First-principles data

PET-OMat-S (machine-learned potential) run on InGa2AlSb4 (Pmm2), at 6 GPa finished: cell volume per atom = 28.4 Å³ per atom
MACE-MPA-0 (machine-learned potential) run on Bi₂Ni (P31m) finished: lowest q = 0 optical phonon frequency ν_opt (minus sign if imaginary) = 41.03 1/cm
LDA run on Co₃FeMnNi₃ (P4mm) finished: theoretical bandgap energy = 0.00 eV
LDA run on PtSi₄Zr₃ (Pm) finished: theoretical bandgap energy = 0.00 eV
r2SCAN run on Sn2W2S7Se (P3m1) (remark: doubtful: it includes the strain energy of another functional's geometry) finished: heat of formation = -0.39 eV/atom
PBEsol run on Co₇Ge₆Hf₄ (Im-3m), (110) in-plane biaxial strain of +2.4%, no out-of-plane cell relaxation finished: energy difference ΔE with respect to the unstrained lattice = 21.35 meV/atom, average in-plane normal stress (+ tensile, − compressive) = 9.791 GPa
PBE+D3(BJ) run on S₄SbV (P6₃/mmc), collinear AFM, moments changing sign from one (0001) plane to the next finished: mean density of states in a window of roughly ±0.4 eV centred on EF = 0.577 states/eV per atom, max. atomic spin moment ms = 1.011 μ_B, total energy referenced to the ferromagnetically initialised calculation = 2.01 meV per V atom
HSE03 run on lead zirconate titanate 50/50 (Pmm2) finished: theoretical bandgap energy = 3.36 eV
GFN1-xTB (tight binding) run on B3 aluminium phosphide finished: bulk modulus K = 71 GPa; vs experiment: bulk modulus = 95 GPa
r2SCAN run on trigonal GST147 (remark: doubtful: the gap is so narrow that the bands may be crossed or inverted) finished: theoretical bandgap energy = 0.13 eV; vs experiment: GeSb4Te7 (amorphous): optical gap = 0.5 eV (film, optical transmission)
rVV10 run on B₂GaN₂P (Cm) finished: cell volume per atom = 13.8 Å³ per atom
PBE run on BaH₂Te₂Ti (Pmm2), under biaxial strain of +0.75% in the (100) plane finished: longest center-to-vertex distance in the H coordination polyhedron = 2.061 Å, ε⊥ (normal to the (100) plane) = -0.378 %
PBE run on Pb₄S₂SeTe (I-4m2) (remark: doubtful: the gap is so narrow that the bands may be inverted) finished: hole effective mass (harmonic mean over directions) = 0.126 m₀
PBEsol run on barium titanium oxide (Amm2) finished: energy difference ΔE with respect to the R3m phase = 0.33 meV/atom
optB88-vdW run on InB5N5P (P3m1) finished: mean density of states in a window of roughly ±0.4 eV centred on EF = 0.229 states/eV per atom
r2SCAN run on magnesia finished: bulk modulus K = 171 GPa; vs experiment: bulk modulus = 160 GPa (cubic)